First-principles data

DFT-PBEsol gives Ag3In [P-6m2] an E_f of 0.0 eV per atom.

WC gives HfTaC [P3m1] an E_f of -0.6 eV per atom.

MACE-MPA-0 (machine-learned potential) predicts that the barium bismuth oxide Ba2Bi2O5 [P21/c] has an E_f of -2.1 eV per atom.

DFT-PBEsol predicts that the zirconium rhodium aluminum antimonide Zr2Rh4AlSb [R-3m] has an E_f of -0.8 eV per atom.

DFT-PBE gives Ta2NbCo2 [P4/mbm] an E_f of -0.1 eV per atom.

WC gives the nickel cobalt telluride NiCo2Te4 [Fd-3m] (remark: doubtful: it includes the strain energy of another functional's geometry) an E_f of -0.2 eV per atom.

PBE+U gives the gadolinium nickel silicide Gd2Ni3Si5 [Ibam] an E_f of -0.8 eV per atom.

optB88-vdW gives the hafnium tungsten titanium nitride Hf3WTi2N6 [C2/m] an E_f of -1.8 eV per atom.